First-principles data

formula; symmetry; system; method; remark; magnetic moment [μB per atom]
Mn₄PbSe₂Te₃; I4̄m2; at the lattice parameters of PbCd₄Se₂Te₃; AM05; -; 2.0
Ni₄Cu₃Co; P4/mmm; -; PBEsol; -; 0.4
Pd₃MnLa₂P₄; P4̄m2; -; HSE06; not the ground state; 0.4
NbV3O8; P2/m; -; PBEsol; -; 0.3